Formula, Case, Functional, Remark, Result
decomposition of adsorbed Mo(CO)6 to adsorbed Mo(CO)5 and CO over the molybdenum (110) surface with 9.1 preadsorbed CO per square nanometer, lateral cell area: 1.75 nm², harmonic transition-state theory on rev-vdW-DF2, "this method missed its lab check on clean surfaces' barriers; any barrier to entering the layer is left out; may be too fast, as any rise to the separated fragments isn't counted", "log10 of the reactive sticking coefficient at 300 °C, neglecting site blocking by the layer 0.0"
H abstraction from CH3CH(CH3)OH* forming CH3C(CH3)OH* and H* on Ir(111) functionalized with 3.1 acac per nm², "1.61 nm² cell, acac: acetylacetonate", harmonic transition-state theory on RPBE//rev-vdW-DF2, "the layer has a lower arrangement that the search missed; the layer rearranges into a higher form than its reference, and a lower one may exist; the search may have missed a lower arrangement of the layer; a lower path, on which other bonds change too, may exist; the barrier may be too low, as DFT didn't follow the whole path; may be too fast, as any rise to the separated fragments isn't counted", "log10 of the reactive sticking coefficient at 300 °C, neglecting site blocking by the layer -32.7"
"SiH3CH3* splitting into CH3* and SiH3* on the (112) facet of tetragonal WSi2, Si-terminated, with 18.5 W per nm² preadsorbed", periodic surface cell of 1.24 square nanometres, harmonic transition-state theory on RPBE//rev-vdW-DF2, "the layer is metastable; only an estimate, as no saddle converged; further bonds break past the saddle", log10 of the fraction of gas-phase collisions with the surface that lead to reaction at 300 °C 0.0
reaction Rh(C2H4)2(acac)* → Rh(CH3C(O)CHC(CH2)O)(C2H4)2* + H* on Rh(211) precovered with 11.2 H per nm², "1.78 nm² cell, acac: acetylacetonate", harmonic transition-state theory on optB88-vdW//rev-vdW-DF2, "the same calculation in rev-vdW-DF2 missed its lab check on clean surfaces' barriers; any barrier to entering the layer is left out; may be too fast, as any rise to the separated fragments isn't counted", "log10 of the reactive sticking coefficient at 300 °C, neglecting site blocking by the layer 0.0"
the reaction SiH3Cl* → SiH2Cl* + H* on Si-terminated TaSi2(10-12) precovered with 9.2 Cl per nm², 1.53 nm² cell, harmonic transition-state theory on RPBE//rev-vdW-DF2, "the layer has a lower arrangement that the search missed; the barrier may be too high, as the path starts above the reactants' lowest state; the surface itself rearranges; counts from the reactant's rearranged layer; the top may be too high, as its layer is in a higher form than the reactant's; may include a further rebuilding of the surface; the layer is metastable", "log10 of the reactive sticking coefficient at 300 °C, neglecting site blocking by the layer -26.9"
reaction Ru(cymene)(tmm)* → Ru(tmm)* + cymene* on Ru(0001) precovered with 5.0 H per nm², "1.59 nm² cell, cymene: p-cymene, tmm: trimethylenemethane", harmonic transition-state theory on r2SCAN+rVV10//rev-vdW-DF2, "the same calculation in rev-vdW-DF2 missed its lab check on clean surfaces' barriers; the search may have missed a lower arrangement of the layer; any barrier to entering the layer is left out; the saddle is mainly another motion than the bond's breaking; may be too fast, as any rise to the separated fragments isn't counted", "log10 of the reactive sticking coefficient at 300 °C, neglecting site blocking by the layer 0.0"
AlI3* dissociation into AlI2* and I* on Al-terminated Al3Ta(110) with 17.9 preadsorbed Ta atoms per nm², periodic surface cell of 1.4 square nanometres, harmonic transition-state theory on optB88-vdW//rev-vdW-DF2, "the same calculation in rev-vdW-DF2 missed its lab check on clean surfaces' barriers; may be too fast, as any rise to the separated fragments isn't counted; further bonds break past the saddle", log10 of the fraction of gas-phase collisions with the surface that lead to reaction at 300 °C 0.0